| Crystal | Space group | Method | Result |
|---|---|---|---|
| NiIr₄ZnGa₂ | P4/mmm | DFT-r2SCAN | shortest Ir–Ga distance 2.58 Å; shortest Ni–Ir distance 2.58 Å; shortest Ir–Zn distance 2.61 Å |
| HfTa₅Mn₄ | P4/mmm | DFT-r2SCAN | shortest Ta–Mn distance 2.63 Å; shortest Hf–Ta distance 3.00 Å |
| La2Mn2Ni15 | R-3m | DFT-r2SCAN | shortest Ni–Ni bond length 2.40 Å; shortest Mn–Mn bond length 2.50 Å; shortest La–Ni distance 3.00 Å |
| MoZn3 | P63/mmc | DFT-r2SCAN | shortest Zn–Zn bond length 2.69 Å; shortest Mo–Zn distance 2.70 Å |
| Sr₆IrN | C2/m | r2SCAN+rVV10 | shortest Sr–N distance 2.65 Å; shortest Sr–Ir distance 2.89 Å |
| PbSn₂Po₃ | Immm | r2SCAN+rVV10 | shortest Sn–Po distance 3.23 Å; shortest Pb–Po distance 3.26 Å |
| Rb₄NiF₆ | R-3c | r2SCAN+U | shortest Ni–F distance 2.05 Å; shortest Rb–F distance 2.70 Å |
| Sr₂Rh₃PtGe₄ | P-4m2 | DFT-r2SCAN | shortest Rh–Ge distance 2.49 Å; shortest Pt–Ge distance 2.53 Å; shortest Sr–Rh distance 3.27 Å |
| Rb₂LaReN₄ | I-4 | DFT-r2SCAN | shortest Re–N distance 1.82 Å; shortest La–N distance 2.36 Å; shortest Rb–N distance 2.90 Å |
| HfTaW | Imma | DFT-r2SCAN | shortest W–W bond length 2.68 Å; shortest Ta–W distance 2.72 Å; shortest Hf–W distance 3.16 Å |
| Rb₂VCl₄F₂ | C2/m | r2SCAN+U+rVV10 | shortest V–F distance 1.78 Å; shortest V–Cl distance 2.35 Å; shortest Rb–F distance 3.09 Å |
| TaMn₂FeC | P4/mmm | DFT-r2SCAN | shortest Mn–C distance 1.91 Å; shortest Fe–C distance 1.92 Å; shortest Ta–Fe distance 2.70 Å |